Computed values

When Zn3Hg5Se4Te4 (P3m1) (Cm order with 50% unlike pairs) is calculated with DFT (PBEsol), the θ<sub>D</sub> from the mean sound velocity is 164.0 K.

We ran B3LYP on AlAs<sub>8</sub>Bi<sub>2</sub>Ga<sub>5</sub>In<sub>4</sub> (C2) (remark: doubtful: the k-mesh, or the interpolation on it, may be too coarse) and found that its theoretical VBM–CBM gap is 0.18 eV.